Computed values

r2SCAN+rVV10 predicts that the (100) facet of TiBa2S4 (#62) (Ba termination above 2 S, S, Ti and BaS, from the bulk band edges) has an ionisation energy of 5.45 eV. DFT (r2SCAN) gives the (001) facet of InLaO (#129) (In termination above In and, on the other side, La termination above 2 O) a mean specific surface energy of 0.91 J/m^2 and a mean direction-averaged surface stress (tensile positive) of -0.5 N/m. hybrid DFT (HSE06) predicts that the Cu_Zn defect in zinc-blende ZnO has a (1+/0) charge transition level above the VBM of 0.19 eV and a (1+/0) charge transition level below the CBM of 2.21 eV. r2SCAN with HSE06 band edges predicts that the H_i defect in TiSe2O6 (#14) has a zero-phonon energy for hole capture at a centre of charge 0 of 3.37 eV, a Franck–Condon shift for hole capture at charge 0 of 0.76 eV, an average phonon energy ⟨ħω⟩ for hole trapping at a defect of charge 0 of 91 meV, a lower-bound estimate of the Huang–Rhys parameter S for hole trapping in charge state 0 of 8.3, a classical activation barrier to radiationless hole capture at a centre of charge 0 of 2.27 eV and a photoluminescence peak energy for radiative recombination of a valence-band hole with the defect in charge state 0 of 2.62 eV. DFT (r2SCAN) gives the (110) surface of half-Heusler ErAuSn (F-43m) (ending in ErAuSn over ErAuSn) a surface energy σ of 1.41 J/m^2. r2SCAN+rVV10 predicts that neptunium triiodide (NpI3) (#63) has a calculated band gap energy E_g of the free-standing monolayer of 1.65 eV and a calculated E_g,dir (monolayer) of 1.65 eV. r2SCAN+rVV10 with HSE06 band edges predicts that the Sn_In defect in InBiSe3 (#160) has an unpaired electron number in the q = +1 state of 0.00, an unpaired electron number in the q = 0 state of 1 and an unpaired electron number in the q = -1 state of 0.00. DFT (r2SCAN) predicts that V3ZnO8 (#1) has a saturation magnetization of 0.085 T.